DFT results

When BiSbSTe2(010) (Pm) (t_film = 10.5 Å) is calculated with DFT-LDA, the ionization potential is 5.04 eV.
We ran GGA-PBE on Ca6Ge2SO (Fm-3m) and found that its polycrystalline shear modulus in the Voigt-Reuss-Hill approximation is 33.45 GPa, its Hill-averaged Young's modulus is 81.13 GPa, its highest Gamma-point phonon wavenumber of the calculated cell is 352.7 cm⁻¹, its Poisson's ratio (Voigt–Reuss–Hill average) is 0.213, its longitudinal sound velocity vl (polycrystalline) is 5.617 km s⁻¹ and its transverse elastic wave velocity in the polycrystal is 3.393 km s⁻¹.
We ran AM05 on ordered YSc2Al0.5In0.5N4 (Fmmm) and found that its hole effective mass mh* harmonically averaged over directions is 0.410 mₑ.
When the (11-20) surface of NaMoO2 (R-3m) (4.2 Å film) is calculated with DFT-LDA, the E_vac − EF is 2.83 eV.
We ran GGA-PBE on rock-salt HfC (Fm-3m) and found that its volume per atom is 12.5 Å³/atom.
We ran r²SCAN on the (110) surface of La2Co3 (Cmce) (4.3 Å film) and found that its E_vac − EF is 2.20 eV.
We ran DFT-LDA on Na2Li2Ta3NbO12 (R3) and found that its θD from the mean sound velocity is 515.4 K.
We ran DFT-LDA on SrRu2As2(100) (I4/mmm) (t_film = 6.3 Å) (remark: doubtful: it includes the strain energy of another functional's geometry) and found that its specific surface energy is 1.68 J m⁻².